First-principles data

Compound & Space group & Theory & Result \\
\hline
cubic AuGaAl & F4̄3m & r²SCAN & theoretical band gap 0.0 eV \\
Al5V5O20·H2O & P1 & r²SCAN & mean atomic volume 19 Å3/atom \\